DFT (r2SCAN) gives ZnCuNb₂ (P4/mmm, No. 123) a reflectance dip wavelength of 550 nm and a reflectance at the local minimum of the reflection spectrum of 49 %.